Compound & Space group & Case & Method & Remark & Result \\
\hline
Hf2 N4 Th1 & Cmcm, no. 63 & - & r²SCANh & - & net spin moment 0.00 Bohr magnetons per atom \\
Rb2SnSi3O9 & P63/m & - & the Bethe-Salpeter equation (on r²SCAN's bands) & - & BSE binding energy of the lowest singlet exciton 1.043 eV; energy of the first bright exciton relative to the lowest singlet exciton 223 meV; energy of the first non-dark singlet exciton relative to the lowest singlet 223 meV; total oscillator strength of the lowest bright exciton 0.28 per nm³; oscillator strength of the first bright exciton along its strongest polarization direction 0.8 per nm³; singlet–triplet exchange splitting of the lowest exciton 289.2 meV \\
Cu5 Ni1 & P-3m1, no. 164 & - & r2SCAN & - & average surface energy of the equilibrium crystal shape 1.717 J/m2; equilibrium morphology flatness 1.06; elongation of the equilibrium morphology 1; sphericity of the equilibrium crystal shape 0.92; formation energy at a particle size of 5 nm 0.168 eV/atom \\
Ba1 O6 Ta2 & P4/m, no. 83 & - & r2SCAN & - & cell volume per atom 13.9 Å3/atom \\
Ga1 Hg3 Mg4 & P4/mmm, no. 123 & (110)-oriented surface & the study of adsorption in HSE06 (starting from r²SCAN's structures) & - & HSE06-calculated chlorine adsorption energy ΔE_Cl -1.526 eV \\
Au2 Pd7 Ta3 & I4/mmm, no. 139 & - & r2SCAN & - & cell volume per atom 15.6 Å3/atom \\
NdDyC4 & C2/m & - & r2SCAN & 4f moments left out & net spin moment 0.00 Bohr magnetons per atom \\
CuScSe2 & C2/m & - & r²SCAN+rVV10 & - & net spin moment 0.00 Bohr magnetons per atom \\